Computed values

Formula & System & Theory & Remark & Result \\
\hline
amorphous-phase InGaZnO4 & O atom (bonded to 2 Ga and 1 Zn; to 1 In, 1 Ga and 1 Zn without the defect; 3.66 Å from the defect) at an O vacancy holding two H (charge 0; as one H on metal and a hydroxyl; the missing O was bonded to 3 In; nearest metals In at 2.0 Å, In at 2.1 Å, In at 2.3 Å, Zn at 3.0 Å and Zn at 3.2 Å) & HSE06 on r2SCAN geometries & such values missed their lab check; a learned potential made the glass; it may ionize in a larger cell; includes a lasting rearrangement of the glass & ¹⁷O quadrupolar coupling constant C_Q 4.90 MHz \\
dried amorphous SiO2 substrate with exposed, strained silicon sites and 1.4 × 10¹⁴ free OH groups per cm² & C atom (bonded to 3 H and N; C-N 1.50 Å) of intact adsorbed Hf(NEtMe)4, surface coverage 0.69 nm⁻² & r2SCAN ΔSCF on r2SCAN+rVV10 geometries & not checked against measurements; one small patch, and a learned potential made the glass; the surface is metastable, as it has a lower form; at best metastable, as a reacted form is lower & C 1s core-electron binding energy (CEBE) relative to that of C with 3 H and one N as bonded neighbors in the free TEMAH molecule 0.70 eV; initial-state contribution to the C 1s core-level shift relative to C bonded to 3 H and N in gas-phase Hf(NEtMe)4 1.40 eV; ΔBE_final-state(C 1s) relative to C bonded to 3 H and N in TEMAHf(g) -0.70 eV \\